Within r2SCAN+rVV10, orthorhombic Ag2GeS3(100)/tetragonal CuAlS2(101) is found to have a work of separation per unit area of 0.464 J/m^2, a shortest film–substrate distance of 2.21 angstrom and a dipole-induced potential shift at the interface of -0.107 eV. Pm-3m SrHg(110) on R-3m MgAl2Se4(0001) was studied in r2SCAN+rVV10 with HSE06 band edges (remark: this method failed a lab check: a barrier's change between two metals on one substrate), where its Schottky barrier height for electrons equals -0.179 eV and its Schottky barrier height for holes equals 2.14 eV.